First-principles data

(010)-oriented orthorhombic Ag1 Au1 surface [No. 59], 8.1 Å film by revPBE (remark: doubtful) => average DOS within approximately ±0.2 eV of the Fermi level 0.317 states/eV per atom